DFT results

HSE run on TaHfWMo (space group F-43m) finished: mean density of states in a window of roughly ±0.2 eV centred on EF = 0.981 states/eV per atom, average electron speed at the Fermi level = 6.346 10⁵ m/s
r2SCAN+rVV10 run on TiPtZn (space group P4mm) finished: mean density of states in a window of roughly ±0.2 eV centred on EF = 0.761 states/eV per atom
AM05 run on NiCu (space group P-6m2), on the lattice of PdCu finished: mean density of states in a window of roughly ±0.2 eV centred on EF = 1.292 states/eV per atom, average electron speed at the Fermi level = 2.361 10⁵ m/s, spin polarization ratio near the Fermi energy = -50.36 %, largest atomic spin magnetic moment = 0.290 Bohr magnetons
r²SCAN run on MnFe (space group Cmmm) (remark: doubtful: it relaxed to a cell whose proportions differ from the given one's by over 8%) finished: mean density of states in a window of roughly ±0.2 eV centred on EF = 0.665 states/eV per atom, spin polarization ratio near the Fermi energy = -10.55 %, largest atomic spin magnetic moment = 3.535 Bohr magnetons
MS-PBEl run on HfZr2Se3Te3 (space group P3m1) finished: mean density of states in a window of roughly ±0.2 eV centred on EF = 0.205 states/eV per atom
GGA-PBEsol run on SrRhSn (space group P4/nmm), +3% uniaxial strain along [110], other dimensions held finished: mean density of states in a window of roughly ±0.2 eV centred on EF = 0.845 states/eV per atom, strain energy Es = 5.885 meV/atom, stress along the uniaxial loading direction (positive for tension) = 1.980 GPa
GGA-PBEsol run on AgCd2GaO4 (space group I-42m) finished: mean density of states in a window of roughly ±0.2 eV centred on EF = 0.276 states/eV per atom
optB88-vdW run on TiCrRu5Ir (space group Amm2) finished: mean density of states in a window of roughly ±0.2 eV centred on EF = 1.085 states/eV per atom
LDA run on AgCuZn4 (space group P4/mmm) finished: mean density of states in a window of roughly ±0.2 eV centred on EF = 0.315 states/eV per atom
r²SCAN run on LiO (space group P42/mmc), on the lattice of AgO finished: mean density of states in a window of roughly ±0.2 eV centred on EF = 1.264 states/eV per atom, average electron speed at the Fermi level = 2.203 10⁵ m/s, intraband plasma frequency ωp (isotropic average) = 4.215 eV, basal-plane Drude plasma energy ħω_p = 2.905 eV, Drude plasma frequency for light polarized along c = 6.035 eV, orientation-averaged ρλ product = 9.145 10⁻¹⁶ Ω m²
r²SCAN run on CaZnGe (space group P63mc), at 0.5 GPa (remark: doubtful: it relaxed to a cell whose proportions differ from the given one's by over 8%) finished: mean density of states in a window of roughly ±0.2 eV centred on EF = 0.189 states/eV per atom
HSE run on Pt3Ni2Au (space group P4/mmm), at 2.5 GPa finished: mean density of states in a window of roughly ±0.2 eV centred on EF = 0.358 states/eV per atom, spin polarization ratio near the Fermi energy = -27.36 %, largest atomic spin magnetic moment = 1.315 Bohr magnetons
r²SCAN run on Hf7Ir (space group I4/mmm) finished: mean density of states in a window of roughly ±0.2 eV centred on EF = 1.149 states/eV per atom
r²SCAN run on MnAu2Ga (space group Fm-3m) finished: mean density of states in a window of roughly ±0.2 eV centred on EF = 0.364 states/eV per atom, average electron speed at the Fermi level = 9.215 10⁵ m/s, spin polarization ratio near the Fermi energy = -24.15 %, largest atomic spin magnetic moment = 4.267 Bohr magnetons
HSE12s run on HfAg (space group P2_1/m) finished: mean density of states in a window of roughly ±0.2 eV centred on EF = 0.875 states/eV per atom, average electron speed at the Fermi level = 2.894 10⁵ m/s
r2SCAN+SOC run on La2AgAuIn2Ga4 (space group C2) finished: mean density of states in a window of roughly ±0.2 eV centred on EF = 0.288 states/eV per atom